Calculations on carbon on the oxygen site in hexagonal La<sub>2</sub>O<sub>3</sub> (total magnetic moment 1 μB for q = +5 and 0 μB for q = +4, metastable configuration at q = +5) with DD-r2SCAN (remark: it has rearranged away from the named sites; one charge is never the lowest (negative U); an unsure charge correction; such values missed their lab check) yield a vertical luminescence energy for conduction-band electron capture, initial defect charge +5 of 3.30 eV. With r2SCAN, we obtain for the complex formed by an oxygen-site vacancy and a hydrogen interstitial defect in ordered Hf<sub>0.5</sub>Zr<sub>0.5</sub>O<sub>2</sub> [Pc, #7] (at an O site coordinated by 2 Hf and 1 Zr (mean distance 2.11 Å), magnetic moment 0 μB in charge state +3 and 1 μB in charge state +2) (remark: one charge is never the lowest (negative U); the pair isn't bound at some charges; the host also self-traps holes; such energies were too low in their lab check) a vertical emission energy for radiative hole capture at charge state +2 of 1.79 eV and an E<sub>abs</sub> for hole photoemission to the valence band from q = +3 (vertical) of 3.99 eV. With HISS, we obtain for substitutional gold in C [Fd-3m, #227] (M<sub>tot</sub> = 2 μ_B at q = -1, M<sub>tot</sub> = 1 μ_B at q = -2) (remark: such values missed their lab check) a vertical luminescence energy for conduction-band electron capture, initial defect charge -1 of 0.79 eV, an E<sub>opt</sub> (vertical), electron photoionization to the conduction band from charge -2 of 1.13 eV, a vertical emission energy for radiative hole capture at charge state -2 of 4.89 eV and an E<sub>abs</sub> for hole photoemission to the valence band from q = -1 (vertical) of 5.23 eV. Calculations on S on O's site next to a vacancy of Ga in β-Ga2O3 [C2/m] (on the Ga site with 4 O neighbours at a mean 1.84 Å and the O site with 3 Ga neighbours at a mean 1.87 Å, net spin 1 μB at charge 0 and 0 μB at charge -1) with r2SCAN (remark: the same atoms are lower as another defect; the host also self-traps holes; such energies were too low in their lab check) yield a vertical emission energy for radiative hole capture at charge state -1 of 1.13 eV.